Within r²SCAN+rVV10, Cu2KCs2Cl6 in C2/m, no. 12 is found to have an enthalpy of formation of -1.59 eV per atom.

Within DFT (r2SCAN), GaAsO3 in Cm is found to have an enthalpy of formation of -1.59 eV per atom.

Within DFT (r2SCAN), Y2PS in R-3m is found to have an enthalpy of formation of -2.14 eV per atom.

Within r²SCAN+rVV10, C17H11IN6 in Cc, no. 9 is found to have an enthalpy of formation of 0.12 eV per atom.

Pd5P2 in C2/c was studied in DFT (r2SCAN), where its enthalpy of formation equals -0.49 eV per atom.

Within DFT (r2SCAN), Hf2MnSi2 in P4/mbm is found to have an enthalpy of formation of -0.72 eV per atom.

Within r²SCAN+rVV10, In2TlNaI8 in I-4m2, no. 119 is found to have an enthalpy of formation of -0.71 eV per atom.

Within DFT (r2SCAN), Li3MnU3S8 in R-3m is found to have an enthalpy of formation of -1.63 eV per atom.

Within DFT (r2SCAN), Li2TlF5 in Cmcm is found to have an enthalpy of formation of -2.53 eV per atom.

Within r²SCAN+U, CrBiCa2O6 in P21/m, no. 11 is found to have an enthalpy of formation of -2.32 eV per atom.

Pu2Pb2O7 in Cm, no. 8 was studied in r²SCAN+U, where its enthalpy of formation equals -2.37 eV per atom.

Ca4Se3S in P4/mmm, no. 123 was studied in r²SCAN+rVV10, where its enthalpy of formation equals -2.37 eV per atom.

Within DFT (r2SCAN), FePd6In in P4/mmm is found to have an enthalpy of formation of -0.31 eV per atom.

Within r²SCAN+U, Sn2MnF11 in C2, no. 5 is found to have an enthalpy of formation of -2.61 eV per atom.

Within r²SCAN+U+rVV10, Mn3Ge5Br16 in Cm, no. 8 is found to have an enthalpy of formation of -0.80 eV per atom.

Within DFT (r2SCAN), Sr2IrZn3 in Fmmm is found to have an enthalpy of formation of -0.27 eV per atom.

Nb9Co2S6 in P-62m, no. 189 was studied in DFT (r2SCAN), where its enthalpy of formation equals -0.87 eV per atom.

PbGeO3 in R-3, no. 148 was studied in DFT (r2SCAN), where its enthalpy of formation equals -1.65 eV per atom.

Sc5RhGa4 in P4/mmm was studied in DFT (r2SCAN), where its enthalpy of formation equals -0.72 eV per atom.

Zn4ZrLa in P6/mmm, no. 191 was studied in DFT (r2SCAN), where its enthalpy of formation equals -0.38 eV per atom.

Within DFT (r2SCAN), Ca2Pt4InSb3 in P-4m2 is found to have an enthalpy of formation of -0.80 eV per atom.

Within DFT (r2SCAN), AlZnCu in Pnma, no. 62 is found to have an enthalpy of formation of -0.08 eV per atom.

C14H14BrNO3 in P-1, no. 2 was studied in r²SCAN+rVV10, where its enthalpy of formation equals -0.24 eV per atom.

Bi2Ti3Zr2 in C2/m, no. 12 was studied in DFT (r2SCAN), where its enthalpy of formation equals -0.26 eV per atom.

InRh5Sr2B2 in P4/mbm, no. 127 was studied in DFT (r2SCAN), where its enthalpy of formation equals -0.48 eV per atom.

Within DFT (r2SCAN), ZrScLa2O in P4/mmm, no. 123 is found to have an enthalpy of formation of -1.22 eV per atom.

Cu6Br5Cl in P3m1, no. 156 was studied in r²SCAN+rVV10, where its enthalpy of formation equals -0.35 eV per atom.

VCdBiO5 in Pna21, no. 33 was studied in DFT (r2SCAN), where its enthalpy of formation equals -1.94 eV per atom.

Within r²SCAN+U, Cr2Ba2FrF11 in I4/mmm, no. 139 is found to have an enthalpy of formation of -3.55 eV per atom.

Within DFT (r2SCAN), InRhSbO6 in P-31c is found to have an enthalpy of formation of -1.39 eV per atom.

TlLiCsBr3 in P21/m, no. 11 was studied in r²SCAN+rVV10, where its enthalpy of formation equals -1.53 eV per atom.

Within DFT (r2SCAN), BiBaRbO4 in I4mm, no. 107 is found to have an enthalpy of formation of -1.82 eV per atom.